Calculated properties

compound  symmetry  system  method  substitution energy [eV]
Bi₂S₃O₁₂  C2/c  Sb atom occupying a Bi lattice site, 1-in-4 replacement  HSE06  0.70